Simulation summary

Within DFT (PBEsol), Sn₃Sr₈GeP₈ (#1) (remark: doubtful) is found to have a hole effective mass (harmonic mean over directions) of 0.824 m_0.

Within revTPSS, Al₃Sc₉N₂ (#164) (at a pressure of 4 GPa) (remark: doubtful: the average over energy may be far from the value at the Fermi level itself, and can even change the other way) is found to have a density of electronic states g(E) within roughly 0.4 eV on either side of the Fermi level of 0.751 states/eV per atom.

Within vdW-DF-cx, MgCN2 (R-3m) (-3% uniaxial strain along [0001], other dimensions held) is found to have a hole effective mass (harmonic mean over directions) of 1.185 m_0, a strain energy per atom of 12.16 meV atom⁻¹ and a uniaxial stress (+ tensile, − compressive) of -11.88 GPa.

Within r2SCAN meta-GGA, NiVZr₂Ge₂ (#115) (remark: doubtful) is found to have a Hill shear modulus of 78.56 GPa, a VRH Young's modulus of 200.0 GPa, a single-crystal elastic constant C11 of 214.0 GPa, a single-crystal elastic constant C12 of 118.5 GPa, a single-crystal elastic constant C13 of 99.12 GPa and a single-crystal elastic constant C33 of 260.1 GPa.